MnPdAl₂ in #123 was studied in vdW-DF-cx, where its density of states within about 0.4 eV of the Fermi level equals 0.508 states/eV per atom, its spin polarisation near the Fermi level equals -22.75 % and its largest spin moment on one atom equals 2.206 μB.

Within HSEsol, BaIrIn₂ (112̄0) in #160 (9.3 Å film) (remark: doubtful: it includes the strain energy of another functional's geometry) is found to have a surface energy of 0.84 J/m².

Within r²SCAN, Ti_Ta in ScTa₂Al₄ in #139 (1 in 8) is found to have a substitution energy of -0.20 eV.

Within GGA-PBEsol, P_N (site 1 of 4) in InAl₂N₂As in #8 (1 in 12) is found to have a substitution energy of 0.66 eV.

Within r2SCAN+rVV10, sigma-dinickel diphosphate (0 1 0) in #14 (4.9 Å film) (remark: not the ground state) is found to have a net moment of 0.36 μB per atom.

Vac_Ta× in TiTaSn₄ in #140 (24-atom cell, from the pure elements) was studied in LDA (remark: doubtful: it includes the strain energy of another functional's geometry), where its defect formation energy equals 1.09 eV.

A (11-20) film of HgSnBi2 (about 9 Å thick ({110} on the underlying cubic axes)) was studied in HSE (remark: doubtful), where its density of states within about 0.2 eV of the Fermi level equals 0.511 states/eV per atom.

Within HISS, CsTeSe₃ (0 0 1) in #14 (6.5 Å film) is found to have an ionization potential of 4.37 eV.

Within WC, ordered Cd₀.₅Hg₀.₅Te (0 0 1) in #62 (18.0 Å film) (remark: doubtful: it includes the strain energy of another functional's geometry) is found to have a surface energy of 0.03 J/m².

Vac_Sn× (next to 1 Ge and 3 Sn) in Sn₃Ge₂Si₂ in #1 (28-atom cell) was studied in LDA, where its calculated gap between filled and empty levels equals 0.000 eV.

Zr₂RuZn in #123 was studied in GGA-PBEsol, where its volume equals 17.4 Å³ per atom.

Te_S in MgS (magnesium monosulfide) in #136 (1 in 16) was studied in DD-r2SCANH, where its calculated widest gap near the Fermi level equals 4.927 eV and its calculated gap between filled and empty levels equals 4.927 eV.

Within GGA-PBEsol, GdCoSi₃ (1 0 0) in #107 (6.0 Å film) is found to have a work function of 4.22 eV.

Br_Te (site 2 of 3) in ordered ZnSe₀.₅Te₀.₅ in #8 (1 in 9) was studied in LDA (remark: doubtful: it includes the strain energy of another functional's geometry), where its substitution energy equals 0.47 eV.

Within GGA-PBEsol, the (110) surface of SrCa2Ga in P4/mmm (10.6 Å film) is found to have a surface energy of 0.51 J/m².

Within HSE, RbHgBr₃ in #12 is found to have a volume of 39.3 Å³ per atom.